Calculated properties

compound; space group; system; functional; remark; result; measured
CsRbMnCl4Br2; I-4m2; -; PET-OMat-S (machine-learned potential); -; "Voigt–Reuss–Hill shear modulus 4.60 GPa; E_VRH 11.87 GPa; elastic constant C11 17.61 GPa; elastic constant C12 5.59 GPa; elastic constant C13 6.54 GPa; elastic constant C33 12.86 GPa"; -
Al4 V1; I4/m; -; PET-OMat-S (machine-learned potential); -; "Voigt–Reuss–Hill shear modulus 47.65 GPa; E_VRH 122.9 GPa; elastic constant C11 136.0 GPa; elastic constant C12 72.11 GPa; elastic constant C13 79.74 GPa; elastic constant C33 142.6 GPa"; -
Bi1 Ti1 Zr2; Cmcm; -; PET-MAD-S 1.6 (machine-learned potential); doubtful: it relaxed to a cell whose proportions differ from the given one's by over 8%; "Voigt–Reuss–Hill shear modulus 26.58 GPa; E_VRH 71.80 GPa; isotropic Poisson ratio (VRH) 0.351; longitudinal wave velocity of the polycrystalline aggregate 3.816 km/s; transverse wave speed c_T in a polycrystalline solid 1.829 km/s; θ_D^el 215.5 K"; -
Al2 Ba1 O6 Zr1; P4/mmm; -; MACE-MPA-0 (machine-learned potential); -; "Voigt–Reuss–Hill shear modulus 109.6 GPa; E_VRH 272.2 GPa; elastic constant C11 286.4 GPa; elastic constant C12 153.6 GPa; elastic constant C13 100.5 GPa; elastic constant C33 298.6 GPa"; -
Ag1 Cu1 K2 Te2; P6̄m2; -; SevenNet-0 (machine-learned potential); -; "Voigt–Reuss–Hill shear modulus 11.93 GPa; E_VRH 31.03 GPa; elastic constant C11 70.55 GPa; elastic constant C12 42.40 GPa; elastic constant C13 7.72 GPa; elastic constant C33 25.08 GPa"; -
ordered In₀.₅Ga₀.₅Bi; P3m1; -; MACE-MPA-0 (machine-learned potential); -; "Voigt–Reuss–Hill shear modulus 11.57 GPa; E_VRH 31.18 GPa; elastic constant C11 48.49 GPa; elastic constant C12 27.41 GPa; elastic constant C13 23.62 GPa; elastic constant C33 60.73 GPa"; -
zinc-blende SrO; -; -; r²SCAN; -; "Voigt–Reuss–Hill shear modulus 13.90 GPa; E_VRH 38.96 GPa; energy relative to the rock-salt phase 212.0 meV atom⁻¹; transverse wave speed c_T in a polycrystalline solid 1.882 km/s; θ_D^el 226.7 K"; "SrO (Fm-3m): shear modulus 58.7 GPa (300 K, Hill average of single-crystal elastic constants); SrO (cubic, Fm-3m): Young's modulus 143 GPa (polycrystal, 293 K); SrO (rock salt, Fm-3m): transverse speed of sound 3.43 km/s (single crystal, 300 K, Hill average from single-crystal constants, ultrasonic pulse), Debye temperature 438.1 K (298 K, from elastic constants, Hill average of single-crystal elastic constants, ultrasonic pulse)"
Co2 Mo3 Ni2 Ta1; Fmm2; -; PET-OMat-S (machine-learned potential); -; "Voigt–Reuss–Hill shear modulus 89.98 GPa; E_VRH 238.4 GPa; isotropic Poisson ratio (VRH) 0.325; longitudinal wave velocity of the polycrystalline aggregate 5.620 km/s; transverse wave speed c_T in a polycrystalline solid 2.862 km/s; θ_D^el 402.9 K"; -
ZrAuAl; Imma; -; PET-MAD-S 1.6 (machine-learned potential); -; "Voigt–Reuss–Hill shear modulus 70.55 GPa; E_VRH 177.8 GPa; isotropic Poisson ratio (VRH) 0.260; longitudinal wave velocity of the polycrystalline aggregate 4.727 km/s; transverse wave speed c_T in a polycrystalline solid 2.692 km/s; θ_D^el 340.4 K"; -
ordered Mg₀.₅Zn₁.₅CuSi; P3m1; -; PET-OMat-S (machine-learned potential); -; "Voigt–Reuss–Hill shear modulus 12.17 GPa; E_VRH 34.45 GPa; elastic constant C11 140.8 GPa; elastic constant C12 79.96 GPa; elastic constant C13 50.45 GPa; elastic constant C33 58.82 GPa"; -
Al1 Cd1 Pd2 Sr1; I4̄m2; -; PET-OMat-S (machine-learned potential); -; "Voigt–Reuss–Hill shear modulus 15.38 GPa; E_VRH 42.84 GPa; elastic constant C11 78.38 GPa; elastic constant C12 53.74 GPa; elastic constant C13 62.33 GPa; elastic constant C33 94.19 GPa"; -
Pd2InTe; P-6m2; -; MACE-MPA-0 (machine-learned potential); -; "Voigt–Reuss–Hill shear modulus 19.71 GPa; E_VRH 54.44 GPa; elastic constant C11 91.09 GPa; elastic constant C12 73.86 GPa; elastic constant C13 57.35 GPa; elastic constant C33 128.4 GPa"; -
C3 Hf8 Si1; R3̄m; -; SevenNet-l3i5 (machine-learned potential); -; "Voigt–Reuss–Hill shear modulus 40.87 GPa; E_VRH 107.6 GPa; elastic constant C11 186.2 GPa; elastic constant C12 70.58 GPa; elastic constant C13 60.91 GPa; elastic constant C33 137.0 GPa"; -
Au3 Hf8 Ni1; P4/mmm; -; PET-OMat-S (machine-learned potential); -; "Voigt–Reuss–Hill shear modulus 51.01 GPa; E_VRH 135.1 GPa; elastic constant C11 199.5 GPa; elastic constant C12 71.06 GPa; elastic constant C13 111.2 GPa; elastic constant C33 167.6 GPa"; -
B6 K1; Pm3̄m; -; PET-MAD-S 1.6 (machine-learned potential); -; "Voigt–Reuss–Hill shear modulus 90.94 GPa; E_VRH 214.2 GPa; elastic constant C11 276.7 GPa; elastic constant C12 27.66 GPa; elastic constant C44 73.54 GPa; isotropic Poisson ratio (VRH) 0.177"; -
Al4 N1 P1 Sb2; I4̄2m; -; MACE-MPA-0 (machine-learned potential); -; "Voigt–Reuss–Hill shear modulus 24.21 GPa; E_VRH 66.25 GPa; elastic constant C11 102.6 GPa; elastic constant C12 73.09 GPa; elastic constant C13 74.94 GPa; elastic constant C33 105.0 GPa"; -
ordered Hf₂Pt₂In₀.₅Ga₀.₅Sb; I4̄; -; PET-OMat-S (machine-learned potential); -; "Voigt–Reuss–Hill shear modulus 61.22 GPa; E_VRH 160.0 GPa; elastic constant C11 208.2 GPa; elastic constant C12 105.0 GPa; elastic constant C13 103.2 GPa; elastic constant C33 202.3 GPa"; -
Ca6 O1 Sc2; Fm3̄m; -; SevenNet-l3i5 (machine-learned potential); -; "Voigt–Reuss–Hill shear modulus 11.20 GPa; E_VRH 29.31 GPa; elastic constant C11 36.11 GPa; elastic constant C12 20.23 GPa; elastic constant C44 14.10 GPa; isotropic Poisson ratio (VRH) 0.309"; -
AgCu2AlTe4; I-42m; -; MACE-MPA-0 (machine-learned potential); -; "Voigt–Reuss–Hill shear modulus 11.39 GPa; E_VRH 31.54 GPa; elastic constant C11 56.31 GPa; elastic constant C12 41.25 GPa; elastic constant C13 40.02 GPa; elastic constant C33 53.93 GPa"; -
Bi2 La1 Si1; P4/mmm; -; r²SCAN; -; "Voigt–Reuss–Hill shear modulus 20.89 GPa; E_VRH 56.10 GPa; elastic constant C11 85.73 GPa; elastic constant C12 52.36 GPa; elastic constant C13 50.52 GPa; elastic constant C33 64.83 GPa"; -
F1 Ge1 H5 Rb2; I4mm; in the unit cell of Rb₂SiH₅F; PET-MAD-S 1.6 (machine-learned potential); -; "Voigt–Reuss–Hill shear modulus 9.30 GPa; E_VRH 24.22 GPa; elastic constant C11 39.21 GPa; elastic constant C12 12.18 GPa; elastic constant C13 14.43 GPa; elastic constant C33 25.52 GPa"; -
RbCuC2; P4/mmm; -; SOGGA11; doubtful: it relaxed to a cell whose proportions differ from the given one's by over 8%; "Voigt–Reuss–Hill shear modulus 10.75 GPa; E_VRH 27.51 GPa; elastic constant C11 20.88 GPa; elastic constant C12 5.20 GPa; elastic constant C13 0.37 GPa"; -
TiTaCu5Pt; Pmm2; -; PET-OMat-S (machine-learned potential); -; "Voigt–Reuss–Hill shear modulus 52.62 GPa; E_VRH 141.7 GPa; isotropic Poisson ratio (VRH) 0.346; longitudinal wave velocity of the polycrystalline aggregate 4.494 km/s; transverse wave speed c_T in a polycrystalline solid 2.179 km/s; θ_D^el 303.3 K"; -
Ba2 Bi1 O2 Sb1 Te3; Cm; -; MACE-MPA-0 (machine-learned potential); -; "Voigt–Reuss–Hill shear modulus 18.29 GPa; E_VRH 45.53 GPa; isotropic Poisson ratio (VRH) 0.245; longitudinal wave velocity of the polycrystalline aggregate 2.980 km/s; transverse wave speed c_T in a polycrystalline solid 1.733 km/s; θ_D^el 182.4 K"; -
Mg4ZnSe5; R-3m; -; SevenNet-l3i5 (machine-learned potential); -; "Voigt–Reuss–Hill shear modulus 17.50 GPa; E_VRH 48.27 GPa; elastic constant C11 103.2 GPa; elastic constant C12 54.42 GPa; elastic constant C13 41.52 GPa; elastic constant C33 116.1 GPa"; -
Co1 Nb2 Os3; R3̄m; -; MACE-MPA-0 (machine-learned potential); -; "Voigt–Reuss–Hill shear modulus 82.15 GPa; E_VRH 225.2 GPa; elastic constant C11 450.9 GPa; elastic constant C12 265.6 GPa; elastic constant C13 204.9 GPa; elastic constant C33 385.1 GPa"; -
Bi1 Br1 Se1; P6₃mc; -; vdW-DF3-opt2; -; "Voigt–Reuss–Hill shear modulus 12.58 GPa; E_VRH 32.04 GPa; elastic constant C11 53.33 GPa; elastic constant C12 20.79 GPa; elastic constant C13 13.10 GPa"; -
Mo4 W5; P3̄m1; -; PET-OMAD-S (machine-learned potential); -; "Voigt–Reuss–Hill shear modulus 108.3 GPa; E_VRH 287.9 GPa; elastic constant C11 421.6 GPa; elastic constant C12 207.1 GPa; elastic constant C13 212.4 GPa; elastic constant C33 418.4 GPa"; -
Mg1 Mn1 Se2; P4̄m2; -; PET-OMat-S (machine-learned potential); -; "Voigt–Reuss–Hill shear modulus 13.45 GPa; E_VRH 36.75 GPa; elastic constant C11 68.41 GPa; elastic constant C12 28.21 GPa; elastic constant C13 40.22 GPa; elastic constant C33 55.94 GPa"; -
Ga4 La1 Mg1; P6/mmm; -; PET-OMAD-S (machine-learned potential); -; "Voigt–Reuss–Hill shear modulus 29.41 GPa; E_VRH 76.18 GPa; elastic constant C11 96.91 GPa; elastic constant C12 53.42 GPa; elastic constant C13 37.60 GPa; elastic constant C33 106.6 GPa"; -
In1 Pd6 Y2; P3̄m1; -; GGA-PBEsol; -; "Voigt–Reuss–Hill shear modulus 21.70 GPa; E_VRH 61.60 GPa; elastic constant C11 196.6 GPa; elastic constant C12 91.21 GPa; elastic constant C13 104.5 GPa; elastic constant C33 152.8 GPa"; -
Y2PdZn; P4/mmm; -; SevenNet-l3i5 (machine-learned potential); -; "Voigt–Reuss–Hill shear modulus 19.84 GPa; E_VRH 54.70 GPa; elastic constant C11 106.1 GPa; elastic constant C12 62.86 GPa; elastic constant C13 60.38 GPa; elastic constant C33 95.85 GPa"; -